Crystal & Symmetry & Functional & Remark & Energy relative to the ordered I$\bar{4}$ structure [meV/atom] \\
\hline
mercury magnesium zinc selenide Hg$_{2}$MgZnSe$_{4}$ & #42 & DFT-r2SCAN & - & 3.723 \\
Hg$_{2}$GeSiAs$_{4}$ & #42 & DFT-r2SCAN & doubtful: it includes the strain energy of another functional's geometry & 76.01 \\
AgBiSiSe$_{4}$ & #1 & vdW-DF2 & doubtful: it includes the strain energy of another functional's geometry & 23.86 \\
Li$_{2}$InBS$_{4}$ & #39 & DFT-HSE06 & doubtful: it includes the strain energy of another functional's geometry & 38.35 \\